formula, system, method, remark, result
clean (10-10) surface of GaN, "reaction NH3(g) → NH2* + H* (dissociative adsorption; NH2 goes to the Ga atom and H to the N atom) at two top atoms that face each other across a trough (bare Ga and bare N), surface supercell of 1.32 nm²", r2SCAN+rVV10, this method missed its lab check on barriers, transition-state energy relative to the adsorbed state 0.20 eV; ETS − E(separated reactants) -1.46 eV; reverse activation energy 0.23 eV
Co(0001) clean surface, "reaction GeH4 → GeH3* + H* (dissociative adsorption), surface supercell of 0.84 nm²", r2SCAN+rVV10, this method missed its lab check on barriers; no saddle was found, forward barrier from the beginning of the reaction path 0.00 eV
"α-Al2O3(0001), chlorinated, 5.1 terminal Cl plus 5.1 bridging OH per nm²", "reaction O-H* + AlMe2(OiPr) → O-AlMe(OiPr)* + CH4 (first ligand exchange), surface supercell of 1.37 nm²", RPBE//r2SCAN+rVV10, r2SCAN+rVV10 missed its lab check on barriers, "transition-state energy relative to the adsorbed state 2.00 eV; ETS − E(separated reactants) 2.70 eV; reverse barrier from the adsorbed products 2.95 eV; overall activation energy, largest rise from any state to a later one, with desorption included 2.70 eV"
mono-Cl-terminated Si(100)-(2×1) (one Cl bonded to each dimer atom), "etch step (*Ge)2(*SiCl)SiCl + Cl(g) → (*Ge)(*SiCl)SiCl2 + *Ge• (Cl• breaking the Si-Ge back bond, from the Si side; Ge in place of two of the site's Si neighbours), cell area 1.18 nm²", HSE06-D3(BJ)//r2SCAN+rVV10, this method missed its lab check on barriers; semilocal DFT tends to lower or remove radicals' barriers; the saddle covers only part of the step; the saddle may be that of another motion, "ΔE‡ relative to the adsorbed state 0.06 eV; maximum energy climb along the reaction path, from any state to a later one 0.06 eV"
noncrystalline SiO2 with a mixed termination of Me3SiO (2.1 per nm²) and OH (2.1 per nm²), "etch step (*O)3Si(OH) + HF(g) + H2O(g) → (*O)3SiF + H2O(g) + H2O(g) (HF replacing OH, with H2O as the proton's relay), initial d(Si-O) = 1.60, 1.61, 1.62, 1.65 Å at the reacting Si, 1.62 Å bond broken, cell area 1.45 nm²", RPBE//r2SCAN+rVV10, r2SCAN+rVV10 missed its lab check on barriers; one patch of a glass that a learned potential made; one site of one small amorphous model, "intrinsic activation barrier (referenced to the adsorbed reactants) 1.49 eV; energy of the transition state with respect to the infinitely separated reactants 0.94 eV; reverse barrier from the adsorbed products 1.20 eV; overall activation energy (maximum energy rise from any state to any later state, desorption included) 1.49 eV"
H-terminated Ge(110) (one H per surface Ge atom), "etch step Br2(g) → Br (on a further Ge and a further Ge) + Br (on a further H), with the surface's Ge-Ge and Ge-H parted, which frees HBr (the first reaction of Br2 near the Ge-Ge back bond of (*Ge)(*GeH)2GeH), in-plane cell area of 1.36 nm²", rev-vdW-DF2//r2SCAN+rVV10, r2SCAN+rVV10 missed its lab check on barriers; another bond may react more easily, intrinsic activation barrier (referenced to the adsorbed reactants) 0.54 eV; energy of the transition state with respect to the infinitely separated reactants 0.11 eV; reverse activation energy 0.70 eV
amorphous InGaZnO4, "reaction In-O + H2S → In-SH + H-O of one molecule with one In-O bond, at one 2.12 Å bond picked as typical, with the attacked In bonded to 5 O, and the leaving O to 4 In at angles of 90°, 99° and 117° to the bond", rev-vdW-DF2 on r2SCAN+rVV10 geometries, "barely checked against measurements; a learned potential made the glass; other bonds change too; probably about 0.2 eV too low, to judge by coupled cluster on molecules; the search is unsure in glasses with a metal; includes the molecule's move from another atom, where it may react more easily; the attacked bond doesn't fully break", ΔE‡ relative to the molecule's lowest minimum beside the bond 0.54 eV
(110) surface of diamond covered with hydrogen except at the reaction site, "reaction NH3(g) → NH2* + H* (dissociative adsorption) at two bonded surface atoms (bare C and bare C), surface supercell of 1.07 nm²", r2SCAN+rVV10, this method missed its lab check on barriers, transition-state energy relative to the adsorbed state 1.20 eV; ETS − E(separated reactants) 0.95 eV; reverse activation energy 2.92 eV
"a-Si2N2O slab carrying 1.7 NH2, 3.4 OH and 3.4 NH per nm² of surface", "etch step (*N)(*O)2Si(NH2) + H2O(g) → (*O)2Si(NH2)(OH) + *NH (H2O breaking the Si-N back bond), at the Si atom initially bonded to two O (1.63, 1.64 Å) and two N (1.71, 1.72 Å), 1.72 Å bond cleaved, 1.18 nm² surface cell", r2SCAN+rVV10, "this method missed its lab check on barriers; a higher saddle may lie on the way; its edge-sharing tetrahedra may be unusually reactive; one patch of a glass that a learned potential made; one site of one small amorphous model; the surface is metastable, as it has a lower form", intrinsic activation barrier (referenced to the adsorbed reactants) 1.60 eV; energy of the transition state with respect to the infinitely separated reactants 0.68 eV; reverse activation energy 0.71 eV
β-Si3N4(0001) surface with 6.0 NH2/nm² and 6.0 NH/nm², "reaction N-WF3(NH2)2* + NH3 → N-WF2(NH2)3* + HF (co-reactant's ligand exchange; following N-H* + WF6 → N-WF5* + HF and then N-WF5* + NH3 → N-WF4(NH2)* + HF and then N-WF4(NH2)* + NH3 → N-WF3(NH2)2* + HF; the grafted W is bonded to one N of the surface; one surface proton has also moved), simulation cell of area 1.50 nm²", HSE06-D3(BJ)//r2SCAN+rVV10, r2SCAN+rVV10 missed its lab check on barriers; a higher saddle may lie on the way; other bonds change too, "energy barrier, largest rise from a minimum to a saddle point 0.87 eV; overall activation energy (maximum energy increase from any state to any later state, including desorption) 1.58 eV"
2×1-reconstructed silicon (001) surface passivated with hydrogen, "reaction GeH3SiH3(g) + H* → SiH3* + GeH4(g) (exchange with a surface group; the molecule's Si atom gives one of its own H atoms to the leaving group, and takes the surface's) at a surface Ge atom next to Si, simulation cell of area 2.36 nm²", r2SCAN+rVV10, not checked against measurements, "transition-state energy above the adsorbed reactants 1.99 eV; barrier height measured from the separated reactants 1.63 eV; reverse barrier from the adsorbed products 2.05 eV; overall activation energy (maximum energy increase from any state to any later state, including desorption) 1.99 eV"
Rh(111) clean surface, "reaction Ta(NMe2)5 → Ta(NMe2)4* + NMe2* (dissociative adsorption), surface supercell of 0.99 nm²", rev-vdW-DF2//r2SCAN+rVV10, r2SCAN+rVV10 missed its lab check on barriers; crowded by its periodic images; its electronic state is in doubt; r2SCAN+rVV10's magnetism here may be an artefact, "transition-state energy relative to the adsorbed state 0.08 eV; ETS − E(separated reactants) -1.59 eV; reverse activation energy 0.03 eV; overall barrier height, largest energy difference between any state and a later, higher one 0.08 eV"
pristine GaP(110) surface, "etch step CH3Cl(g) → CH3 (on 1 P) + Cl (on 1 Ga) (CH3Cl breaking its C-Cl bond), cell area 1.25 nm²", RPBE//r2SCAN+rVV10, not checked against measurements, "ΔE‡ relative to the adsorbed state 0.83 eV; ETS − E_separated reactants 0.89 eV; reverse activation energy 1.91 eV; maximum energy climb along the reaction path, from any state to a later one 0.89 eV"
β-ZrF4(100) with one added ZrF4 unit, "ligand transfer F* + Zn(C2H5)2 → C2H5* + ZnF(C2H5), which hands C2H5 to the added Zr atom (originally bonded to 6 F), 1.54 nm² cell", r2SCAN+rVV10, this method missed its lab check on barriers; a lower path may exist, ΔE‡ relative to the adsorbed state 0.19 eV; ETS − E_separated reactants -0.63 eV; reverse barrier from the adsorbed products 0.17 eV
otherwise clean InP(001) 2×4 surface with mixed dimers, "reaction AsH2C(CH3)3(g) + Cl* → AsHC(CH3)3* + HCl(g) (exchange with a surface group; the molecule's H atom bonds to the surface group's Cl atom, and the rest of the molecule stays on the surface) at a surface In atom, adsorbate on an adjacent P: H, cell area: 2.77 nm²", rev-vdW-DF2//r2SCAN+rVV10, not checked against measurements; a higher saddle may lie on the way; the barrier may be largely the molecule's release from another site, "transition-state energy above the adsorbed reactants 1.54 eV; barrier height measured from the separated reactants 0.75 eV; reverse barrier from the adsorbed products 0.05 eV; overall activation energy (maximum energy increase from any state to any later state, including desorption) 1.68 eV"
(110)-oriented GaAs with an otherwise clean surface and −3.0% in-plane biaxial strain, "reaction CH3* + H* → CH4(g) (recombinative desorption) at two bonded surface atoms (Ga-CH3 and As-H), surface supercell of 1.27 nm²", rev-vdW-DF2//r2SCAN+rVV10, r2SCAN+rVV10 missed its lab check on barriers; a higher saddle may lie on the way, activation barrier 1.40 eV; reverse barrier from the adsorbed products 1.90 eV
clean InAs(001)-β2(2×4), "reaction AsH2C(CH3)3(g) → AsHC(CH3)3* + H* (dissociative adsorption) at the two atoms of one dimer (bare As and bare As), one of the top dimers, in-plane cell area 2.96 nm²", rev-vdW-DF2//r2SCAN+rVV10, r2SCAN+rVV10 missed its lab check on barriers; the adsorbed state is at another site, transition-state energy relative to the adsorbed state 1.34 eV
"hydroxylated ZnO (wurtzite) (0001), 5.6 bridging OH/nm^2", "reaction O-GaCl2* + H2O → O-GaCl(OH)* + HCl (co-reactant's ligand exchange; following O-H* + GaCl3 → O-GaCl2* + HCl; the grafted Ga is bonded to one O and one OH of the surface), surface supercell of 1.08 nm²", ωB97M-V//r2SCAN+rVV10, r2SCAN+rVV10 missed its lab check on barriers; the barrier may be largely the molecule's release from another site; the polar slab has an unscreened field; the products lie above the transition state; the reference surface relaxed to a lower form; the saddle covers only part of the step, transition-state energy relative to the adsorbed state 1.44 eV; ETS − E(separated reactants) 0.32 eV
"(-111) surface of monoclinic HfO2, hydroxylated with 2.3 terminal and 2.3 bridging OH per nm²", "reaction OH* + EtOH → OEt* + H2O (surface group's replacement), simulation cell of area 1.31 nm²", RPBE//r2SCAN+rVV10, not checked against measurements; the barrier may be largely the molecule's release from another site; the saddle covers only part of the step, "transition-state energy above the adsorbed reactants 0.40 eV; barrier height measured from the separated reactants -0.14 eV; reverse barrier from the adsorbed products -0.07 eV; overall activation energy (maximum energy increase from any state to any later state, including desorption) 0.83 eV"
bare Ta(110), "reaction Ti(NMe2)4 → Ti(NMe2)3* + NMe2* (dissociative adsorption), 1.23 nm² cell", rev-vdW-DF2//r2SCAN+rVV10, r2SCAN+rVV10 missed its lab check on barriers; its electronic state is in doubt, "transition-state energy relative to the adsorbed state 0.43 eV; ETS − E(separated reactants) -2.32 eV; reverse activation energy 0.08 eV; overall barrier height, largest energy difference between any state and a later, higher one 0.43 eV"
glassy TiSi2O6, "reaction Si-O + H2O → Si-OH + H-O of one molecule with one Si-O bond, for the bond with the lowest-energy transition state found", PBE0-D3(BJ) on r2SCAN+rVV10 geometries, "barely checked against measurements; a learned potential made the glass; probably about 0.2 eV too low, to judge by coupled cluster on molecules; the search is unsure in glasses with a metal; the attacked bond doesn't fully break; includes the molecule's move from another atom, where it may react more easily", ΔE‡ relative to the molecule's lowest minimum beside the bond 0.99 eV